Compound & Case & Functional & Remark & Result \\
\hline
bare W(110) slab & Mo atom (in Cl2Mo; bonded to 2 Cl, and to 4 W of the surface) of reacted MoOCl4 (split into Cl2Mo (on W), O (on W) and 2 × Cl (on W)), θ = 0.88 nm⁻² & PBEsol ΔSCF on r2SCAN+rVV10 geometries & not checked against measurements; other products may be lower; less sure for a transition metal in a compound & Mo 3d5/2 core-level shift relative to Mo bonded to O and 4 Cl in gas-phase MoOCl4, with the work function of the adsorbate-free surface added -7.17 eV \\
L12 trinickel silicide & - & RPBE & not checked against measurements & electron-phonon coupling parameter 0.124; transport lambda from the Eliashberg transport spectral function, 2∫α²_trF(ω)/ω dω 0.158; Allen-Dynes logarithmic average phonon frequency 15.5 meV \\